First-principles data

We ran r2SCAN on Ti5IrZn4 (space group P4/mmm) and found that its hyperbolic bandwidth is 0.00 eV and its average interband ε₂ between 800 and 2500 nm is 33. We ran r2SCAN on LaPdPt2Si2 (space group P-3m1) and found that its hyperbolic bandwidth is 0.57 eV and its average interband ε₂ between 800 and 2500 nm is 27. We ran r2SCAN on Ca2IrPdN (space group P4/mmm) and found that its hyperbolic bandwidth is 0.00 eV and its average interband ε₂ between 800 and 2500 nm is 33. We ran r2SCAN on Nb4AuC2O (space group P-6m2) and found that its hyperbolic bandwidth is 0.00 eV and its average interband ε₂ between 800 and 2500 nm is 43. When LaCu3Zn2 (space group Cmcm) is calculated with r2SCAN, the hyperbolic bandwidth is 0.00 eV and the average interband ε₂ between 800 and 2500 nm is 53. When Dy2NiSn6 (space group Cmmm) is calculated with r2SCAN, the hyperbolic bandwidth is 0.00 eV and the average interband ε₂ between 800 and 2500 nm is 38. When BaAg2In2 (space group I4/mmm) is calculated with r2SCAN, the hyperbolic bandwidth is 0.00 eV and the average interband ε₂ between 800 and 2500 nm is 32. When Zr3C2O (space group C2/m) is calculated with r2SCAN, the hyperbolic bandwidth is 0.00 eV and the average interband ε₂ between 800 and 2500 nm is 27.